Computed values

- trigonal ordered In0.5Ga0.5Se (P-3m1): PET-OMat-S+D3(BJ) (machine-learned potential) E_form -0.50 eV per atom
- WC-type MoC: revPBE mean density of states in a window of roughly ±0.2 eV centred on EF 0.216 states/eV per atom, mean magnitude of the group velocity on the Fermi surface 5.526 10⁵ m/s
- orthorhombic Y2InN3 (Pmmm): GGA-PBEsol cell volume per atom 13.8 Å³/atom
- In5P4As (I-4m2): GGA-PBE lattice parameter a 4.249 Å, cell length c 29.98 Å, calculated density 4.744 g/cm^3, average nearest-neighbor distance ⟨dNN⟩ 2.594 Å, separation of the closest pair of atoms 2.587 Å
- rhombohedral ordered Ga0.8Al0.2As (R3m): GGA-PBEsol lattice parameter a 4.005 Å, cell length c 49.02 Å
- (110) beta-tin Si surface (I4_1/amd), 6.7 Å thin film: GGA-PBEsol calculated VBM–CBM gap 0.00 eV [experiment: bulk Si (cubic, Fd-3m): band gap 1.11 eV]
- orthorhombic ordered Mg0.6Zn0.4O (Immm): GGA-PBEsol cell volume per atom 9.5 Å³/atom
- rock-salt ZrN, neutral N-site vacancy, cell size N_atoms = 32: r2SCAN meta-GGA mean outward relaxation of the nearest neighbours around the defect 0.015 Å, maximum atomic displacement in the host lattice 0.025 Å
- delafossite PtCoO2, neutral Pt-on-Co antisite, 28-atom supercell, referenced to the pure elements: GGA-PBEsol ΔEf 3.56 eV
- tetragonal Y2O2Se (I4/mmm): GGA-PBEsol ⟨ε∞⟩ 6.309, isotropically averaged refractive index n(λ → ∞) 2.512, birefringence n∥ − n⊥ relative to the optic axis -0.298
- CuAu-ordered GaSb0.5As0.5 (P-4m2): GGA-PBE lattice parameter a 4.230 Å, cell length c 5.993 Å
- (010) monoclinic Ge3STe2 surface (Cm), 6.1 Å thin film: GGA-PBEsol electron affinity χ 4.29 eV